First-principles data

1. ZrTaC, slab model of the (110) surface, ~9 Å thick, indexed on the ordered crystal's axes, outermost C replaced by Ge: DFT-PBEsol computed band gap Eg 0.00 eV
2. tetragonal GaAl₂BN₄ (I4̄): DFT-HSE06 computed band gap Eg 4.33 eV
3. HfPtPd2 (I4/mmm), (100) surface, 5.9 Å film: DFT-HSE06 computed band gap Eg 0.00 eV
4. tetragonal Sc₃PdGa₂ (P4/mmm), (1 0 1) surface, 6.3-Å-thick slab: DFT-HSE06 computed band gap Eg 0.00 eV
5. orthorhombic HfAuIn (Cmcm): DFT-r2SCAN computed band gap Eg 0.00 eV
6. monoclinic Ba₂SrIn₂As₄ (C2/m): r²SCAN0 computed band gap Eg 1.60 eV
7. hexagonal Bi₃CuGeSe₇ (P6₃): HSE12 computed band gap Eg 2.12 eV
8. NbMoN (P4/nmm), (100) surface, 6.1 Å film: HISS computed band gap Eg 0.00 eV
9. monoclinic In₆GaSn₂ (C2/m), (1 0 0) surface, 18.6-Å-thick slab: optB88-vdW computed band gap Eg 0.00 eV
10. tetragonal RhPd₅ (P4/mmm), (1 1 0) surface, 7.7-Å-thick slab: TASK computed band gap Eg 0.00 eV
11. rhombohedral RuCoNi₂ (R3̄m), (112̄0) surface, 3.8-Å-thick slab: DFT-r2SCAN computed band gap Eg 0.00 eV
12. VIr2Zn (P4/mmm), (110) surface, 3.9 Å film: DFT-PBEsol computed band gap Eg 0.00 eV
13. monoclinic TaW₅ (C2/m), (1 0 0) surface, 14.3-Å-thick slab: DFT-HSE06 computed band gap Eg 0.00 eV
14. monoclinic Mg₄MnCd₃S₄Te₄ (Cm): DFT-HSE06 computed band gap Eg 2.24 eV
15. monoclinic Ir₇Rh₃ (C2/m), (0 1 0) surface, 3.8-Å-thick slab: HSE03 computed band gap Eg 0.00 eV
16. orthorhombic ordered In₀.₅Ga₀.₅P (Pmc2₁): GW (G0W0@r²SCAN) computed band gap Eg 1.91 eV; vs expt.: In0.5Ga0.5P (alloy, F-43m): band gap 1.9 eV (298 K, direct, random alloy (disordered Ga/In))
17. orthorhombic Cd₅ZnS₄Se₂ (Pmm2): B1WC computed band gap Eg 1.74 eV
18. ScCuSSe (C2/m), (100) surface, 12.4 Å film: DFT (LDA) computed band gap Eg 0.70 eV
19. kaolinite (H₄Al₂Si₂O₉), 2D form, 1L nanosheet: TASK (remark: doubtful: the cell, or its vacuum, may be too small for this result) computed band gap Eg 5.90 eV
20. orthorhombic ordered Sn₀.₇₅Ge₀.₂₅Se (Cmc2₁): evGW0@PBEsol computed band gap Eg 0.99 eV
21. monoclinic CuNb₂Se₆ (C2/m): HSE06+D3(BJ) computed band gap Eg 0.00 eV
22. cubic Ba₂ZnIn (Fm3̄m), (1 1 0) surface, 8.7-Å-thick slab: DFT-r2SCAN computed band gap Eg 0.00 eV
23. YCu4Zn2 (I4/mmm), (101) surface, 11.6 Å film: DFT-r2SCAN computed band gap Eg 0.00 eV
24. tetragonal BaMg₂PtAu (I4mm), (1 0 0) surface, 4.4-Å-thick slab: HSEsol computed band gap Eg 0.00 eV